Computed values

| compound | case | functional | remark | valence-band maximum (VBM) of the upper half-slab on the absolute vacuum scale [eV] | E$_{LUMO}$ − E$_{vac}$ for the upper half of the slab [eV] |
|---|---|---|---|---|---|
| AlN(10-10), with one F on each top Al and one H on each top N, after replacing 4.3 N per nm² by 3 F each | 0.93 nm² cell | HSE06//r²SCAN+rVV10 | a rebuilt layer, which a real surface needn't reach | -6.32 | -2.04 |
| a rearranged form of bare β-Ga2O3(010), after replacing 2.9 O per nm² by 2 F each | 1.37 nm² cell | HSE06//r²SCAN+rVV10 | a rebuilt layer, which a real surface needn't reach | -8.23 | -4.17 |
| InP(110) surface carrying 8.2 adsorbed fluorine atoms per nm², with no adsorbates beforehand | 1.47 nm² cell | HSE06//r²SCAN+rVV10 | a rebuilt layer, which a real surface needn't reach; r2SCAN+rVV10 missed its lab check on level shifts | -6.83 | -4.89 |
| hydroxylated monoclinic HfO$_2$(-111) surface bearing 2.3 terminal OH/nm² and 2.3 bridging OH/nm², after 3.1 OH/nm² were substituted by Br | 1.31 nm² cell | r²SCAN+rVV10 | - | -6.89 | -2.83 |
| partially F-substituted Si(110):H (one H per top Si atom, 4.8 H nm⁻² exchanged for F) | 1.25 nm² cell | r²SCAN+rVV10 | this method missed its lab check on level shifts | -5.63 | -4.43 |
| rearranged model of amorphous InGaZnO$_4$ with OH termination in which fluorine replaces 6.9 OH groups per square nanometer | 1.16 nm² cell | HSE06//r²SCAN+rVV10 | one patch of a glass that a learned potential made | -9.18 | -5.68 |
| initially bare bixbyite In2O3(111), after adsorbing 6.8 HF per nm² | 1.78 nm² cell | r²SCAN+rVV10 | a rebuilt layer, which a real surface needn't reach | -6.99 | -5.00 |
| initially bare α-Al$_2$O$_3$(0001) with 10.2 × 10¹⁴ O atoms/cm² each replaced by 2 F | 1.37 nm² cell | r²SCAN+rVV10 | a rebuilt layer, which a real surface needn't reach | -9.16 | -2.38 |
| initially bare (110) surface of rutile TiO$_2$ after exchanging 5.2 oxygen atoms per square nanometer for 2 fluorine atoms apiece | 1.15 nm² cell | HSE06//r²SCAN+rVV10 | sensitive to the slab's thickness | -10.03 | -6.46 |
| Si0.5Ge0.5(100)-(2×1), with one Cl on each dimer atom, after replacing 1.6 Cl per nm² by F | 1.23 nm² cell | HSE06//r²SCAN+rVV10 | one random arrangement of the alloy; r2SCAN+rVV10 missed its lab check on level shifts | -6.73 | -5.06 |
| HCl-treated bixbyite Y$_2$O$_3$(111) (bare before treatment, 6.2 HCl/nm² adsorbed) | 1.94 nm² cell | HSE06//r²SCAN+rVV10 | a rebuilt layer, which a real surface needn't reach | -7.78 | -2.11 |
| initially bare β-Si3N4(10-10), after adsorbing 2.3 HF per nm² | 1.32 nm² cell | HSE06//r²SCAN+rVV10 | a rebuilt layer, which a real surface needn't reach | -6.39 | -2.46 |
| initially bare GaAs(110) surface at HF coverage of 2.2 nm⁻² | 1.35 nm² cell | HSE06//r²SCAN+rVV10 | r2SCAN+rVV10 missed its lab check on level shifts | -5.96 | -4.14 |
| fluorinated (110) surface of rutile SnO$_2$ bearing 4.7 terminal and 4.7 bridging F atoms per nm², following uptake of 6.2 HF molecules per nm² | 1.29 nm² cell | r²SCAN+rVV10 | a rebuilt layer, which a real surface needn't reach; sensitive to the slab's thickness | -8.47 | -6.48 |
| 4H-SiC(0001), with one H on each top Si atom, after adsorbing 3.1 HCl per nm² | 0.98 nm² cell | r²SCAN+rVV10 | a rebuilt layer, which a real surface needn't reach; on the hexagonally stacked one of this polytype's two terraces; this method missed its lab check on level shifts | -6.86 | -3.73 |
| initially bare GaN(10-10), after adsorbing 3.0 HCl per nm² | 0.99 nm² cell | r²SCAN+rVV10 | - | -7.00 | -4.08 |